Pt3Te2Se (#155) | PBEsol | atomic volume: 20 Å^3/atom
Na2SnCl4 (#65) | PET-OMat-S (machine-learned potential) | atomic volume: 28 Å^3/atom
Ga2Te5 (C2/m) | PET-OMAD-S+D3(BJ) (machine-learned potential) | atomic volume: 28 Å^3/atom
Sc6ZnCd4Si (#38) | PBEsol | atomic volume: 20 Å^3/atom
Ca2PtAu (Amm2) | PBEsol | atomic volume: 23 Å^3/atom
Ga5NP4 (#44) | PBEsol | atomic volume: 18 Å^3/atom
Ba6SeS4 (#12) | PBEsol | atomic volume: 35 Å^3/atom
TaNb3Pt4Si4 (#6) | PBEsol | atomic volume: 15 Å^3/atom
Ir3Ni (#47) | r²SCAN | atomic volume: 13 Å^3/atom
Mg6Pd2Zn (P-3m1) | r²SCAN | atomic volume: 18 Å^3/atom
Ba3Mg2As4 (#12) | PET-OMat-S (machine-learned potential) | atomic volume: 30 Å^3/atom
Cs2UO4 (#139) | r²SCAN+D3(BJ)-ATM | atomic volume: 20 Å^3/atom